First-principles data

According to DFT-r2SCAN, Cu2HfSeS2 in C2/m has an occupied S 3p band center relative to the valence band maximum of -4.24 eV.
At the r2SCAN+rVV10 level, KHgScCl6 in P-31c shows an occupied Cl 3p band center relative to the valence band maximum of -1.50 eV.
According to r2SCAN+rVV10, Ba2CuNpS5 in Cmc21 has an occupied Np 5f band center relative to the valence band maximum of -1.17 eV, an electron occupation of the 3p subshell per sulfur atom of 4.9 and an occupied S 3p band center relative to the valence band maximum of -2.35 eV.
According to DFT-r2SCAN, argyrodite (Ag8GeS6) has an occupied S 3p band center relative to the valence band maximum of -3.13 eV.
At the DFT-r2SCAN level, Ba2GdCu5S6 in C2/m shows an occupied Cu 3d band center relative to the valence band maximum of -2.17 eV, an electron occupation of the 3p subshell per sulfur atom of 5.1 and an occupied S 3p band center relative to the valence band maximum of -3.58 eV.
At the r2SCAN+rVV10 level, LaSbTe in Pnma shows an occupied Sb 5p band center relative to the valence band maximum of -2.59 eV, an electron occupation of the 5s subshell per tellurium atom of 1.7, an occupied Te 5s band center relative to the valence band maximum of -10.96 eV, an electron occupation of the 5p subshell per tellurium atom of 4.4 and an occupied Te 5p band center relative to the valence band maximum of -2.52 eV.
At the r2SCAN+rVV10 level, AgGaI4 in I-4 shows an occupied I 5p band center relative to the valence band maximum of -1.76 eV.
According to r2SCAN+rVV10, TcC4H6S4 in C2/m has an occupied S 3p band center relative to the valence band maximum of -3.30 eV.
At the r2SCAN+U+rVV10 level, K3WBr2Cl6 in C2/m shows an occupied Cl 3p band center relative to the valence band maximum of -2.93 eV.
At the r2SCAN+rVV10 level, Rb3Tl2InI6 in C2/m shows an occupied In 5s band center relative to the valence band maximum of -2.41 eV, an electron occupation of the 5p subshell per indium atom of 0.9, an electron occupation of the 5p subshell per iodine atom of 5.5 and an occupied I 5p band center relative to the valence band maximum of -1.54 eV.
At the r2SCAN+rVV10 level, Na2MnGeSe4 in I-4 shows an occupied Se 4p band center relative to the valence band maximum of -2.31 eV.
At the DFT-r2SCAN level, Ga5P3Te2S in Pmm2 shows an occupied Te 5s band center relative to the valence band maximum of -10.96 eV, an electron occupation of the 5p subshell per tellurium atom of 4.1, an occupied Te 5p band center relative to the valence band maximum of -2.62 eV, an electron occupation of the 3p subshell per sulfur atom of 4.6 and an occupied S 3p band center relative to the valence band maximum of -2.33 eV.